DFT results

* the gas-phase dissociation SrI⁺ → Sr + I⁺: ωB97M-V//ωB97X-D3(BJ) (remark: not checked against measurements) dissociation energy at 0 K 7.49 eV
* CF₃COOH⁻(g) → CF₃CO(g) + OH⁻(g), parent molecule: trifluoroacetic acid: ωB97M-V//ωB97X-D3(BJ) (remark: not checked against measurements; the ion is at best metastable) dissociation energy at 0 K 2.93 eV
* gas-phase dissociation Ni(CO)2(NMe3)⁺ → Ni(CO)2 + NMe3⁺: ωB97M-V//ωB97X-D3(BJ) (remark: not checked against measurements; the double hybrid and the other functionals disagree) dissociation energy at 0 K 2.54 eV
* gas-phase dissociation AlMe(OAc)⁺ → Al(OAc)⁺ + CH3: ωB97M-V//ωB97X-D3(BJ) (remark: not checked against measurements) dissociation energy at 0 K 3.89 eV